{"compound": "SrCaTi2O6", "space_group": "Cmcm", "system": "+2% biaxial strain in (001), no Poisson relaxation", "method": "PBEsol", "strain energy [meV/atom]": 11.73, "average in-plane normal stress (+ tensile, − compressive) [GPa]": 7.810}
{"compound": "ZnFeGa4O8", "space_group": "F-43m", "system": "9 GPa", "method": "revTPSS", "largest on-site spin moment [Bohr magnetons]": 3.479}
{"compound": "HfCoNiSi2", "space_group": "I-4m2", "method": "PBE", "formation enthalpy [eV atom⁻¹]": -0.72}
{"compound": "Sn7Si", "space_group": "P3m1", "method": "PBEsol", "mean atomic volume [Å³ per atom]": 32.8}